Calculated properties

formula  space group  functional  me* [m_e]
Li2Pb2Se3  C2/m, No. 12  MN15-L  0.28
Sr2MgSe3  Immm, No. 71  WC  0.19
ordered Cs0.5Rb0.5CaAs  P4mm, No. 99  DFT-r2SCAN  0.25
RbO  Immm, No. 71  DFT-PBEsol  0.66